Simulation summary

## TlGaSeTe (P3m1), -3.6% biaxial strain in the (0001) plane
PBE+D3(BJ) results
remark: doubtful
shortest Tl–neighbor distance in the first coordination shell: 2.620 angstrom
largest Tl–ligand distance in the first coordination shell: 2.858 angstrom